Calculated properties

1. clean NiSi(010) (Pnma setting, b the shortest axis), F atom (bonded to Mo, and to Ni of the surface) of intact adsorbed MoF6, adsorbed at a surface density of 0.89 × 10¹⁴ per cm²: RPBE ΔSCF on r2SCAN+rVV10 geometries (remark: its lab check passed, but had no case like this; the thin slab distorts; the surface is metastable, as it has a lower form; partly dissociated, with a bond stretched by over 18%; at best metastable, as a reacted form is lower) F 1s BE (vs. E_F, one-point calibration to experiment) 684.29 eV
2. M-phase (P21/c) ZrO₂ (001) film with 6 layers of metal ions and vacuum on both sides, bare slab subjected to a biaxial strain of -1.5%: LDA on r2SCAN+rVV10 geometries (remark: not checked against measurements) specific surface energy (mean of both faces, relative to the equally strained crystal) 1.80 J/m2, E − E_bulk(monoclinic P21/c, unstrained) 484.3 meV per cation, energy of the equally strained parent crystal relative to the unstrained bulk monoclinic (P21/c) phase -2.4 meV per cation, size of the vacuum-level shift from one face to the other 0.00 eV
3. gas-phase dissociative ionization e⁻ + Rh(EtCp)(CO) → Rh(CO) + EtCp⁺ + 2 e⁻: PBE0-D3(BJ)//ωB97X-D3(BJ) (remark: not checked against measurements; a ground state's spin is unsure) thermodynamic threshold energy at 0 K 10.75 eV
4. wurtzite aluminum nitride, Pt incorporated on the Al sublattice, 1×10^20 uncharged defects per cm³, each with 3 unpaired electrons, mean over directions: HSE06 (partly with r2SCAN force constants) + T-matrix and Boltzmann transport (remark: the same calculation in r2SCAN missed its lab check; leaves out scattering by the defect's spin or reorientation) κ_lat at 300 K with the defects modeled as pure mass disorder 119 W/m-K, lattice thermal conductivity κ_L at 300 K including only the force-constant perturbation of the defect 190 W/m-K
5. alpha-aluminum oxide (R3̄c, rhombohedral), Al monovacancy, M_tot = 3 μ_B at q = +2, M_tot = 2 μ_B at q = +1: r2SCAN meta-GGA (remark: the same atoms are lower as another defect; the spin is unsure) generalized coordinate change ΔQ, charge states +2/+1 1.30 amu^½ Å, largest atomic displacement between the +2 and +1 charge states 0.10 angstrom
6. amorphous InGaZnO4 of low density (5.24 g/cm³), In atom (with a share of the trapped electrons; neighbours O at 2.10, 2.20 and 2.29 Å; nearest metal In at 2.74 Å; 4.5 Å from the defect) at interstitial H (charge -1; as a hydroxyl; nearest metals Zn at 2.6 Å, In at 2.7 Å, In at 2.7 Å, Ga at 3.0 Å and Ga at 3.3 Å): r2SCAN meta-GGA (remark: not checked against measurements; a learned potential made the glass; metals trap two of the electrons, and in HSE06 such forms are almost never as stable as charge +1; includes a lasting rearrangement of the glass; without the cell's charged background, about 0.2 eV higher per unit of positive charge; with the core hole its sign may differ) initial-state In 1s core-level binding energy shift relative to the In average in the defect-free film 0.07 eV, In 1s binding energy shift without final-state effects, relative to the same atom in the absence of the defect -0.19 eV
7. gas-phase reaction Si(CH3)2(N(CH3)2)2 + Si(OH)(NH2)3 → Si(CH3)2(N(CH3)2)(OSi(NH2)3) + HN(CH3)2, second reactant: a molecular model of a silanol on nitride; surface modeled: silicon nitride: transition-state theory with Eckart tunneling on ωB97M-V//ωB97X-D3(BJ) (remark: not checked against measurements; part of the path wasn't followed, so the barrier may be higher) log₁₀[k_∞(100 °C)/(cm³ molec⁻¹ s⁻¹)] -25.3, log₁₀[k_∞(200 °C)/(cm³ molec⁻¹ s⁻¹)] -23.6, log₁₀[k_∞(300 °C)/(cm³ molec⁻¹ s⁻¹)] -22.5, log₁₀[k_∞(400 °C)/(cm³ molec⁻¹ s⁻¹)] -21.7
8. amorphous SiOCN with 11% H (modelled as Si40O40N18C10H14), reaction Si-C + H2O → Si-OH + H-C of one molecule with one Si-C bond, at one 1.98 Å bond picked for a low transition state and for a low product, with the attacked Si bonded to 2 O, 1 N and 1 C, and the leaving C to 2 H and 2 Si at angles of 97°, 109° and 140° to the bond, with the molecule beside it, before it reacts: r2SCAN+rVV10 (remark: the glass is a bond-switching model) separation between the Si under attack and the departing C 1.98 angstrom, Si–O distance (attacked atom to the molecule's O) 4.44 angstrom, interatomic distance between the reacting molecule's O and the migrating H 0.98 angstrom, C···H distance (leaving atom to transferred atom) 4.70 angstrom
9. an O vacancy near the interface of HfO2/SiO2 on Si(001), 2.2 Å into the amorphous SiO2 from interface 4, the lower (001) face of Si against SiO2, at a site bonded to 2 Si: HISS (remark: one site in one model; one charge is only metastable; a nearby site is lower; a lower state of another sort isn't counted; the same calculation in HSE06 missed its lab check) +2/+1 trap level above the silicon valence band edge -0.58 eV
10. amorphous indium gallium zinc oxide with an atomic ratio of In:Ga:Zn = 2:1:1, In atom (bonded to 5 O; to 6 O without the defect; 2.32 Å from the defect) at an O vacancy holding two H (charge +2; as one H on metal and a hydroxyl; the missing O was bonded to 3 In; nearest metals In at 1.9 Å, In at 2.1 Å, In at 2.3 Å, In at 3.1 Å and Ga at 3.3 Å): HSE06 on r2SCAN geometries (remark: such values missed their lab check, which had only other elements; a learned potential made the glass) C_Q (e²qQ/h) of ¹¹⁵In 223 MHz
11. tetragonal (P42/nmc) phase of HfO₂ doped with Al on 6.25% of cation sites, with 1.56% of the O sites vacant for charge compensation, film constrained in plane to the (111) net of the polar phase, biaxially strained by -1%, own lowest-energy orientation, alloy modeled by one Hf₃₀Al₂O₆₃ SQS: r2SCAN meta-GGA (remark: not checked against measurements; the tetragonal cell is distorted, and is tetragonal only on average) pseudocubic lattice parameter, shortest axis 5.054 angstrom, intermediate pseudocubic lattice constant 5.056 angstrom, longest pseudocubic lattice parameter 5.199 angstrom
12. H dissociation step AlH(N(CH₃)₃)(ad) → Al(N(CH₃)₃)(ad) + H(ad) on the Al/Co-terminated CoAl(110) slab: harmonic transition-state theory on RPBE//rev-vdW-DF2 log10 k_fwd (s⁻¹) at 200 °C 13.0, log10 k_fwd (s⁻¹) at 300 °C 13.1, log10 k_fwd (s⁻¹) at 400 °C 13.1, log10 of the reverse rate constant in s⁻¹ at 300 °C, per site at unit coverages 10.6
13. Ru(0001) slab with an ordered (2×2) overlayer of O adatoms in threefold hcp positions (¼ monolayer), I atom (bonded to Ti, and to Ru of the surface) of intact adsorbed TiI4, adsorbed at a surface density of 0.99 × 10¹⁴ per cm²: r2SCAN+rVV10 (remark: partly dissociated, with a bond stretched by over 18%; at best metastable, as a reacted form is lower; a bond of the surface opens) I–Ti bond length 2.77 angstrom, iodine–ruthenium bond distance to the surface 2.70 angstrom, height z (z = 0 at the top heavy atom of the adsorbate-free surface) 1.5 angstrom
14. Cl-decorated O vacancy near the interface of amorphous Al₂O₃ on amorphous InGa₃Zn₂O₈, 0.3 Å into the a-InGa₃Zn₂O₈ from interface 1: HISS (remark: one site in one model; shallow levels aren't counted) stable defect charge from VBM to CBM of amorphous InGa₃Zn₂O₈ 1 e
15. (111) SrO/BaO superlattice in the rock-salt structure, 2 + 1 cation planes per period, cell relaxed to zero stress, P3̄m1: r2SCAN+rVV10 (remark: not checked against measurements) normalized projection of the VBM onto O atoms 0.91, normalized projection of the VBM onto Sr atoms 0.05, fraction of Sr character at the bottom of the conduction band 0.55, fraction of Ba character at the bottom of the conduction band 0.39, fraction of O character at the bottom of the conduction band 0.06
16. the aqueous cleavage of the Si-N bond of Si(NH2)3-N(SiH3)2 (a cluster model of silicon nitride) by HF with H3O⁺, 3 further explicit waters, etchant at 1 mol/L, its parts already together, associative path: ωB97M-V/C-PCM//B3LYP-D4 (remark: this method missed its lab check) reactant-complex free energy at 25 °C, referenced to the free reactants -25.5 kJ mol⁻¹, Gibbs free energy of the first transition state (Si-O bond formation) relative to the separated reactants at 25 °C -24.9 kJ mol⁻¹, relative Gibbs energy of intermediate 1 (adduct, 25 °C, separated reactants = 0) -39.9 kJ mol⁻¹, ΔG(IM2) relative to isolated reactants (adduct, T = 25 °C) -92.4 kJ mol⁻¹, Gibbs free energy of the third intermediate (adduct) relative to the separated reactants at 25 °C -86.0 kJ mol⁻¹, ΔG(TS4) vs. separated reactants (Si-F formation, 25 °C) -60.0 kJ mol⁻¹
17. gas-phase dissociative electron attachment e⁻ + In(OEt)3 → In(OEt)2 + OEt⁻: PBE0-D3(BJ)//ωB97X-D3(BJ) (remark: not checked against measurements) thermodynamic threshold energy at 0 K 1.21 eV
18. gas-phase ion-pair formation e⁻ + ZrCl3(OSiMe3) → ZrCl3⁻ + OSiMe3⁺ (rearranged) + e⁻: B2GP-PLYP-D3(BJ)//ωB97X-D3(BJ) (remark: not checked against measurements; a ground state's spin is unsure; spin-contaminated) thermodynamic threshold energy at 0 K 10.57 eV
19. an extra La atom in amorphous SiOCN with 11% H, charge +1, Fermi level at mid-gap, mean over cells' lowest sites: PBEsol on r2SCAN geometries (remark: not checked against measurements; the glass is a bond-switching model) E_sol (ref. bulk La) -1.98 eV, E_sol vs. isolated La atom -6.72 eV
20. loss of one F atom from adsorbed BHF₂ to the Ir(211) surface, leaving BHF* and F*: harmonic transition-state theory on r2SCAN+rVV10//rev-vdW-DF2 (remark: the same calculation in rev-vdW-DF2 missed its lab check on barriers; only an estimate, as no saddle converged) log10 k_fwd (s⁻¹) at 200 °C 8.8, log10 k_fwd (s⁻¹) at 300 °C 9.2, log10 k_fwd (s⁻¹) at 400 °C 9.5, log10 of the reverse rate constant in s⁻¹ at 300 °C, per site at unit coverages 9.2, log10 of the probability of reaction per surface impingement from the gas at 300 °C -2.8
21. gaseous SiMe(iPr), name: isopropyl(methyl)silicon: ωB97M-V//ωB97X-D3(BJ) (remark: not checked against measurements) IE_ad 7.51 eV
22. 180° wall with an (100) wall plane in the polar o-phase (Pca2_1) of HfO₂, biaxially strained by -1% in the plane normal to the polar axis, with the tetragonal pattern kept and the polar layers offset by half a cell: HSE06 on r2SCAN+rVV10 geometries (remark: not checked against measurements) theoretical band gap (of a single domain, on the supercell's k-mesh) 6.12 eV, theoretical band gap (with the walls, on the supercell's k-mesh) 6.06 eV, upward shift of the valence band top from its single-domain position 0.05 eV, conduction band minimum relative to that of a single domain -0.02 eV
23. gas-phase reaction Zr(CH2tBu)Cl3 → ZrCl3 + CH2tBu: CCSD(T)//PBE0-D3(BJ) (remark: not checked against measurements) reaction enthalpy for bond cleavage at 298 K 284.1 kJ mol⁻¹
24. entrance-channel complex of the gas-phase WCl₅ + c-(CH₂SiH₂CH₂SiH₂) → W(CH₂SiH₂CH₂SiH₂Cl)Cl₄ reaction, doublet; second reactant: a molecular model of a carbosilane ring of two Si; surface modeled: a low-k organosilicate: PBE0-D3(BJ)//ωB97X-D3(BJ) (remark: not checked against measurements; strong spin-orbit coupling is left out) ΔH(298 K) relative to separated reactants -38.0 kJ mol⁻¹
25. Zr substituted at the W position in non-crystalline WN, averaged over the different sites: RPBE on r2SCAN geometries (remark: not checked against measurements; a learned potential made the glass; sites were chosen for an easy hop of the host's atom) E_b(solute–V_W), neighbouring pair, positive for attraction -0.16 eV, jump barrier into an adjacent tungsten vacancy 0.63 eV, E_a(vacancy hop) − E_a(W self-hop), from barrier difference minus vacancy binding -0.38 eV
26. B–O bond cleavage in BF₂-OSi(OH)₃ (a borosilicate glass cluster model) by OH⁻ in aqueous solution, 3 extra explicit H2O, [etchant] = 1 M, associative pathway: DLPNO-CCSD(T)/CBS//B3LYP-D4 plus ωB97M-V/SMD solvation (remark: this method missed its lab check; the change with temperature is unreliable; rough, as its top isn't a saddle) log10 of the Eyring rate constant per bond (s⁻¹) at 80 °C and 1 M etchant -0.9
27. gaseous Co(SiH3), name: (silyl)cobalt: ωB97X-D3(BJ) Hirshfeld charge q(Co) 0.14 e, silyl Hirshfeld charge -0.14 e, Hirshfeld atomic spin population of cobalt 2.00, Hirshfeld spin on the silyl ligand 0.00
28. As + Re system (two neutral atoms in free space), lowest-lying state found, central collision (b = 0), energy in the centre-of-mass frame: scalar-relativistic PBE0 (remark: not checked against measurements; lacks spin-orbit coupling, which matters here) closest-approach distance at 1 eV 1.794 angstrom, closest-approach distance at 3 eV 1.726 angstrom, closest-approach distance at 10 eV 1.590 angstrom, closest-approach distance at 30 eV 1.402 angstrom, closest-approach distance at 100 eV 1.140 angstrom, closest-approach distance at 300 eV 0.902 angstrom
29. ZrAl(001), CrB structure type, smooth bare surface, primitive in-plane cell: r2SCAN meta-GGA (remark: not checked against measurements) interband reflection fraction for electrons 0.05
30. Rh2Si (Pnma), randomly placed Rh atoms on Si sites, 6.2 per 100 lattice sites, or 19% of the Si sites: GGA-PBEsol (remark: the perfect host distorts too) density of states at the Fermi level 0.98 states/(eV atom)
31. monoclinic gallium(III) oxide, H–O defect pair (Hᵢ–Oᵢ), charge -1, C1 but nearly Cs symmetry, local vibrational mode: the 4th highest of 5: r2SCAN meta-GGA (remark: its lab check passed, but had no case like this) vibrational frequency in the harmonic approximation 877 cm^-1, harmonic vibrational frequency with ¹⁸O substituted for ¹⁶O at the defect O atom 870 cm^-1
32. Bi at the coincidence interface of Cu(111) with two sheets of graphene, most stable site, one solute atom per 0.66 nm², matched at 12:13 surface cells, rotated by 16.1°, graphene strained by -1.5% and -1.5%: r2SCAN+rVV10 (remark: an idealized interface, with no sites tried inside the graphene) shortest Bi-Cu distance from the solute 2.66 angstrom, shortest Bi-C distance from the solute 3.08 angstrom, q_Bader of the Bi solute 0.15 e, Hirshfeld magnetic moment of the Bi solute 0.00 μ_B, atomic volume of the Bi solute (Voronoi) 17.2 Å³